Calculated properties

- monoclinic HfO2, S-on-O substitution: HSE06 hybrid DFT (remark: S_O(+8) may not be converged; shallow levels aren't counted) highest charge state in which the defect is stable 8 e
- c-Si, P–S complex (P_Si–S_Si): HSE06 hybrid DFT (remark: shallow levels aren't counted) highest charge state in which the defect is stable 1 e, lowest stable q 0 e
- hexagonal GaN, Si–H complex (Si_Ga–H_i): HSE06 hybrid DFT (remark: shallow levels aren't counted) highest charge state in which the defect is stable 2 e, lowest stable q 0 e
- 4H-SiC, defect pair of a vanadium-on-Si substitution and a C monovacancy: HSE06 hybrid DFT (remark: shallow levels aren't counted) highest charge state in which the defect is stable 2 e, lowest stable q -2 e
- ordered Hf0.5Zr0.5O2 in Pc, monoclinic, Al–H complex (Al_Zr–H_i), atomically ordered alloy: HSE06 hybrid DFT (remark: shallow levels aren't counted) highest charge state in which the defect is stable 1 e, lowest stable q -2 e
- β-Ga2O3 in C2/m, In on Ga's site next to S on O's site: HSE06 hybrid DFT (remark: In_Ga–S_O(+4) may not be converged; shallow levels aren't counted) highest charge state in which the defect is stable 4 e
- theta-Al2O3, vacancy–H complex (V_Al–H_i): HSE06 hybrid DFT (remark: shallow levels aren't counted) highest charge state in which the defect is stable 1 e